Computed values

## KNaLi₂Se₂ in P4mm, neutral sodium-on-potassium antisite, 24-atom cell, μ_i = μ_i(pure element)
PET-OMat-S (machine-learned potential) results
formation energy: 0.13 eV